Simulation summary

crystal	space group	system	method	remark	cleavage energy E_cl [J/m²]
WV2MoO10	P-4	sheet, 2 layers	PBE+D3(BJ)	-	0.64
ZrAsBr	P3m1	2D form, N = 2 layers	MACE-MPA-0+D3(BJ) (machine-learned potential)	-	0.56
HfSSe	Cm	2D form, 1 layer thick	r2SCAN+D3(BJ)	-	0.32
In2SeS	Cm	sheet, 2 layers	r2SCAN+rVV10	-	0.25
β-InSe	P63/mmc	2D form, N = 2 layers	PBE+D3(BJ)	-	0.30
delta-GaSe	P63mc	sheet, 3 layers	PET-OMat-S+D3(BJ) (machine-learned potential)	-	0.30
Bi2Sc2As3I3	C2/m	2D form, N = 2 layers	PBE+D3(BJ)	-	0.45
SnGeSb4Te8	P2/m	2D form, N = 2 layers	rev-vdW-DF2	doubtful	0.33
ZrSeTe	P3m1	2D form, 1 layer thick	PBE+D3(BJ)	-	0.49
TiHf2Se6	C2/m	2D form, N = 2 layers	PBE+D3(BJ)	-	0.48
SnVS2Se2	Pm	2D form, N = 2 layers	PBE+D3(BJ)	-	0.46
BN	Fmm2	2D form, N = 2 layers	rev-vdW-DF2	-	0.37
2H-WSSe	P63mc	2D form, N = 2 layers	r2SCAN+D3(BJ)	-	0.52
CaAsTe3	R-3	2D form, N = 2 layers	MACE-MPA-0+D3(BJ) (machine-learned potential)	-	0.41
Mo2W2S5Te3	Cm	2D form, N = 2 layers	PET-OMat-S+D3(BJ) (machine-learned potential)	-	0.48
ScSbSe2Te	R3m	2D form, N = 2 layers	PET-OMat-S+D3(BJ) (machine-learned potential)	-	0.44